First-principles data

At the SevenNet-l3i5 (machine-learned potential) level, a (100) slab of K2NaNbO4 (space group I-4) (d_slab = 14.3 Å) shows a surface energy of 0.4 J m⁻².
According to r²SCAN, a (001) slab of Zr6Ru5Pd (space group Immm) (d_slab = 13.8 Å) has a surface energy of 2.1 J m⁻².
At the PET-OMAD-S (machine-learned potential) level, a (010) slab of Ba3In2Bi4 (space group C2/m) (d_slab = 9.8 Å) shows a surface energy of 0.5 J m⁻².
According to HSE, a (010) slab of Cd2P3I (space group C2/c) (d_slab = 4.6 Å) has a surface energy of 0.7 J m⁻².
At the PBEsol+SOC level, a (11-20) slab of Ce2O2S (space group P-3m1) (d_slab = 3.9 Å) shows a surface energy of 1.0 J m⁻².
According to optB88-vdW, a (001) slab of beta-osmium tetraphosphide (d_slab = 11.7 Å) (remark: doubtful: it includes the strain energy of another functional's geometry) has a surface energy of 1.9 J m⁻².
At the vdW-DF-cx level, a (101) slab of TiHg (space group P4/mmm) (d_slab = 14.4 Å) (remark: doubtful: it includes the strain energy of another functional's geometry) shows a surface energy of 1.9 J m⁻².
At the SCAN level, a (110) slab of In2GeS (space group I-42d) (d_slab = 8.5 Å) (remark: doubtful: it includes the strain energy of another functional's geometry) shows a surface energy of 0.5 J m⁻².
At the PET-OMat-S (machine-learned potential) level, a (010) slab of BaCaNi (space group P21/m) (d_slab = 10.4 Å) shows a surface energy of 0.4 J m⁻².
At the r²SCAN+SOC level, a (110) slab of La4GeP2 (space group Cmcm) (d_slab = 8.1 Å) (remark: doubtful: it includes the strain energy of another functional's geometry) shows a surface energy of 1.0 J m⁻².
According to r²SCAN, a (100) slab of Ba3Pb5 (space group Cmcm) (d_slab = 11.1 Å) has a surface energy of 0.5 J m⁻².
According to SevenNet-l3i5 (machine-learned potential), the (100) surface of LaAuO3 (space group P21/m) (7.6 Å film) has a surface energy of 0.5 J m⁻².
According to SevenNet-l3i5 (machine-learned potential), a (001) slab of potassium dioxodithiomolybdate (space group C2/c) (d_slab = 4.1 Å) has a surface energy of 0.1 J m⁻².
According to LDA, the (100) surface of Zn5STe4 (space group Imm2) (4.2 Å film) (remark: doubtful: it includes the strain energy of another functional's geometry) has a surface energy of 0.3 J m⁻².
According to GGA-PBEsol, a (11-20) slab of Ge3Si2C (space group P3m1) (d_slab = 3.7 Å) has a surface energy of 0.7 J m⁻².
According to HSE, a (11-20) slab of CoNi3 (space group P-6m2) (d_slab = 4.9 Å) (remark: doubtful: it includes the strain energy of another functional's geometry) has a surface energy of 1.6 J m⁻².